When UOCl3 in Cmcm is calculated with r2SCAN+rVV10, the maximum local moment m_max is 0.90 μ_B, the spontaneous magnetization is 0.00 T and the min(E_non-FM) − EFM is -10 meV per magnetic atom.
We ran a test of r2SCAN's magnetic order (no splitting calculated) on strontium indium ruthenium oxide (Sr2InRuO6) in P2_1/c and found that its mean altermagnetic spin-splitting energy calculated with the HSE06 hybrid functional is 0.000 eV.
When intermetallic Rb5AuBi2 in C2/m is calculated with r²SCAN, the ΔEf is -0.5 eV per atom.
We ran r2SCAN+rVV10 on intermetallic BaPd2Bi2 in P4/nmm and found that its mean atomic volume is 26 Å³ per atom.
We ran r2SCAN+rVV10 on scandium bromide in R-3c and found that its mass density is 4.19 g/cc, its energy relative to competing phases is 72 meV/atom and its cohesive energy (E_coh) is 4.05 eV per atom. Measurements on ScBr3 (R-3) find a density of 3.93 g/cm³ and a cohesive energy of 3.68 eV per atom (heats of formation).
We ran r2SCAN+rVV10 on lithium vanadium fluoride (LiVF3) in P2_1/c and found that its magnetic moment is 0.0 Bohr magnetons per atom.
We ran HSE on Y2Be2O5 in C2/c and found that its theoretical VBM–CBM gap is 6.0 eV.
We ran GGA-PBE on ThTiB4 in Cmmm and found that its ΔEf is -0.7 eV per atom.